| Crystal | System | Theory | Result |
|---|---|---|---|
| dissociation of adsorbed C2H5 into adsorbed C2H4 and H on the Al/Ir-terminated IrAl(110) surface | - | rev-vdW-DF2 | length of the breaking C-H bond in the transition state 1.55 angstrom; imaginary frequency of the transition state (magnitude, rigid slab) 811 cm-1; net QTAIM charge on the adsorbate in the transition state -0.17 e; zero-point vibrational energy correction to the forward reaction barrier -0.13 eV |
| bond scission of adsorbed CH3C(CH3)OH that gives CH3C(CH2)OH* and H* on iridium (111) | - | rev-vdW-DF2 | length of the breaking C-H bond in the transition state 1.48 angstrom; imaginary frequency of the transition state (magnitude, rigid slab) 736 cm-1; net QTAIM charge on the adsorbate in the transition state 0.00 e; zero-point vibrational energy correction to the forward reaction barrier -0.12 eV |
| the reaction CH3NC* → CH2NC* + H* on Co(0001) | - | rev-vdW-DF2 | length of the breaking C-H bond in the transition state 1.59 angstrom; imaginary frequency of the transition state (magnitude, rigid slab) 913 cm-1; net QTAIM charge on the adsorbate in the transition state -0.76 e; zero-point vibrational energy correction to the forward reaction barrier -0.15 eV |
| cyclo[C(CCH3)CHCHCHCH]_ads → cyclo[C(CCH3)CCHCHCH]_ads + H_ads at the Al/Ni-terminated NiAl(110) surface | - | rev-vdW-DF2 | length of the breaking C-H bond in the transition state 1.73 angstrom; imaginary frequency of the transition state (magnitude, rigid slab) 789 cm-1; net QTAIM charge on the adsorbate in the transition state -1.63 e; zero-point vibrational energy correction to the forward reaction barrier -0.12 eV |
| the reaction CH2CHCHC* → CHCHCHC* + H* on Si-terminated tetragonal WSi2(112) | - | rev-vdW-DF2 | length of the breaking C-H bond in the transition state 1.74 angstrom; imaginary frequency of the transition state (magnitude, rigid slab) 870 cm-1; net QTAIM charge on the adsorbate in the transition state -2.60 e; zero-point vibrational energy correction to the forward reaction barrier -0.18 eV |
| CH3C(O)2CHC(CH2)O* + O* → CH3C(O)2CHC(CH)O* + OH* step on the (10-15) surface of Ru | - | rev-vdW-DF2 | length of the breaking C-H bond in the transition state 1.56 angstrom; H-O separation at the saddle point for the nascent bond 1.13 angstrom; imaginary frequency of the transition state (magnitude, rigid slab) 1001 cm-1; net QTAIM charge on the adsorbate in the transition state -2.29 e; zero-point vibrational energy correction to the forward reaction barrier -0.18 eV |
| CH2CHC* → CHCHC* + H* step on the Si-terminated PtSi(011) slab (axes b < a < c) | - | rev-vdW-DF2 | length of the breaking C-H bond in the transition state 1.68 angstrom; imaginary frequency of the transition state (magnitude, rigid slab) 717 cm-1; net QTAIM charge on the adsorbate in the transition state -1.55 e; zero-point vibrational energy correction to the forward reaction barrier -0.18 eV |
| bond scission of adsorbed CH3C(O)CHCHCHC that gives CH2C(O)CHCHCHC* and H* on rhodium (211) | - | rev-vdW-DF2 | length of the breaking C-H bond in the transition state 1.49 angstrom; imaginary frequency of the transition state (magnitude, rigid slab) 843 cm-1; net QTAIM charge on the adsorbate in the transition state -0.79 e; zero-point vibrational energy correction to the forward reaction barrier -0.15 eV |
| the reaction CH2CHCHC* → CHCHCHC* + H* on Al/Sc-terminated Al3Sc(111) | - | rev-vdW-DF2 | length of the breaking C-H bond in the transition state 1.61 angstrom; imaginary frequency of the transition state (magnitude, rigid slab) 754 cm-1; net QTAIM charge on the adsorbate in the transition state -2.90 e; zero-point vibrational energy correction to the forward reaction barrier -0.14 eV |
| the reaction acac* → CH3C(O)CHC(CH2)O* + H* on Si-terminated MnP-type RhSi(011) (axes b < a < c) | acac: acetylacetonate | rev-vdW-DF2 | length of the breaking C-H bond in the transition state 1.71 angstrom; imaginary frequency of the transition state (magnitude, rigid slab) 382 cm-1; net QTAIM charge on the adsorbate in the transition state -1.39 e; zero-point vibrational energy correction to the forward reaction barrier -0.18 eV |
| reaction C2H4(a) → CH2CH(a) + H(a) on δ-Ni2Si(100), Ni termination, b < a < c axis convention | - | rev-vdW-DF2 | length of the breaking C-H bond in the transition state 1.88 angstrom; imaginary frequency of the transition state (magnitude, rigid slab) 423 cm-1; net QTAIM charge on the adsorbate in the transition state -0.33 e; zero-point vibrational energy correction to the forward reaction barrier -0.16 eV |
| the reaction CHC* + O* → C2* + OH* on Pt(111) | - | rev-vdW-DF2 | length of the breaking C-H bond in the transition state 1.33 angstrom; H-O separation at the saddle point for the nascent bond 1.27 angstrom; imaginary frequency of the transition state (magnitude, rigid slab) 1265 cm-1; net QTAIM charge on the adsorbate in the transition state -0.87 e; zero-point vibrational energy correction to the forward reaction barrier -0.13 eV |
| bond scission of adsorbed CH3CCH that gives CH2CCH* and H* on molybdenum (321) | - | rev-vdW-DF2 | length of the breaking C-H bond in the transition state 1.56 angstrom; imaginary frequency of the transition state (magnitude, rigid slab) 1027 cm-1; net QTAIM charge on the adsorbate in the transition state -1.29 e; zero-point vibrational energy correction to the forward reaction barrier -0.14 eV |
| CH3NC(CH3)NCH* + O* → CH3NC(CH3)NC* + OH* step on the (111) surface of Ni | - | rev-vdW-DF2 | length of the breaking C-H bond in the transition state 1.43 angstrom; H-O separation at the saddle point for the nascent bond 1.26 angstrom; imaginary frequency of the transition state (magnitude, rigid slab) 1616 cm-1; net QTAIM charge on the adsorbate in the transition state -1.22 e; zero-point vibrational energy correction to the forward reaction barrier -0.16 eV |
| loss of one H atom from adsorbed CH2CH to the surface, forming C2H2* and H*, on Al-terminated Al3Ti(110) | - | rev-vdW-DF2 | length of the breaking C-H bond in the transition state 1.44 angstrom; imaginary frequency of the transition state (magnitude, rigid slab) 754 cm-1; net QTAIM charge on the adsorbate in the transition state -2.46 e; zero-point vibrational energy correction to the forward reaction barrier -0.13 eV |
| C2H6(ads) → C2H5(ads) + H(ads) on ε-TaN(10-11) (N termination) | - | rev-vdW-DF2 | length of the breaking C-H bond in the transition state 1.45 angstrom; imaginary frequency of the transition state (magnitude, rigid slab) 1006 cm-1; net QTAIM charge on the adsorbate in the transition state -0.37 e; zero-point vibrational energy correction to the forward reaction barrier -0.14 eV |